Calculated properties

Within HSE06 hybrid DFT, Cs2F6InSc in No. 225 is found to have a computed lowest direct bandgap of 5.22 eV and a computed band gap in the presence of spin-orbit coupling of 4.92 eV.

Ba2LaRuO6 in C2/m was studied in r2SCAN meta-GGA, where its lowest optical phonon frequency at Γ equals 41 1/cm.

BiPd in No. 14 was studied in r2SCAN meta-GGA, where its formation energy per atom equals -0.26 eV atom⁻¹.

Within phonons at Γ and the response to a field (r2SCAN+rVV10), olivine-type Ca2Se4Si is found to have a static dielectric constant used in AMSET of 8.2 and an effective energy of the polar optical phonons of 31 meV.

CaRu3Ta2 in No. 123 was studied in r2SCAN meta-GGA, where its computed energy band gap equals 0.00 eV.

Cs3Nb2S11 in P21/c was studied in r2SCAN+rVV10, where its magnetization M equals 0.00 μB per atom.

Within an optimally tuned hybrid with spin-orbit coupling, CuAlTe2 (copper aluminum telluride) in No. 122 is found to have a computed energy band gap of 2.23 eV. Experiment gives CuAlTe2 (I-42d) a band gap of 2.06 eV (chalcopyrite, 300 K).

Hf3Si2 in No. 127 was studied in r2SCAN+rVV10, where its width of the photon-energy interval showing hyperbolic behaviour equals 0.00 eV, its chroma C* equals 4, its CIE L* equals 75, its a* (CIE 1976 L*a*b*) equals 0.00, its color coordinate b* equals 4 and its minimum plasma energy over polarizations equals 3.37 eV.